Crystal  Symmetry  System  experiment  Functional  Computed electronic band gap [eV]
Mg4ZnCdO6  C2  uniaxial strain ε = -1% along [010]  -  HSE12  4.15
FeRhO4  Imm2  -  -  r2SCAN meta-GGA  0.00
Li2GeO3  Imm2  -  Li2GeO3 (phase not stated): optical gap 6.0 eV (approximate value, photoluminescence)  HSEsol  4.65
fluorite-type platinum dialuminide  -  uniaxial strain ε = +1% along [111]  unstrained PtAl2 (Fm-3m): band gap 0 eV (a metal, no gap)  HSE06 hybrid DFT  0.00
NiAs-type barium monoxide  P6_3/mmc  P = 8 GPa  BaO (cubic, Fm-3m) at ambient pressure: band gap 3.8 eV (300 K)  TASK  3.76
In2GaAlSe4  I-4  using the In2GaAlS4 cell parameters  -  HSE06 hybrid DFT  1.53
Sr2Zn4GeSi3  P-4m2  (001) in-plane biaxial strain of +1%  -  GGA-PBEsol  0.00
Mg3LaZr2  P4/mmm  -  -  BEEF-vdW  0.00
PdSiTe  Pca2_1  -  -  HSE12  0.00
C8H10N14O4  P-1  -1% biaxial strain in the (001) plane  -  r²SCAN+D4  2.16
Sn2Si4C5Ge  Pmm2  -  -  GGA-PBEsol  0.00
ScPt6Ga  P4/mmm  -  -  HSE06 hybrid DFT  0.00
Sc3In3Sb2Te4  P-1  -  -  HSE06 hybrid DFT  0.00
CdZnTe2  P-4m2  -  -  GLLB-SC  1.45
C16H4F6P2Se2  P-1  -  -  rVV10  1.29
Gd4PdO7  C2/m  -  -  HSE06 hybrid DFT  2.36
VPtS4  Cm  up-up-down magnetic order  -  TASK  0.44
ScOI  Pmmn  -  -  rev-vdW-DF2  1.87
Pd4NiCuSn2  Pmmm  shear strain of +4.5% between the [010] and [001] directions  -  HSE06 hybrid DFT  0.00
SrPb3Po4  Pm-3m  -  -  GGA-PBEsol  0.35
Y5SbBi4  I4/m  -  -  HSE06 hybrid DFT  0.00
SrFe2Se4  I4/m  +0.8% biaxial strain in the (001) plane  -  HSE06 hybrid DFT  0.00
ZrNbGaC  P3m1  P3m1 order with 33% unlike pairs  -  GGA-PBEsol  0.00
Al2SSe2  Cc  uniaxial strain ε = +1% along [001]  -  HSE06 hybrid DFT  3.68